Computed values

| Formula | Symmetry | Theory | Volume [Å³ per atom] |
|---|---|---|---|
| double perovskite Ca2MnReO6 | P21/c | PBE | 11.8 |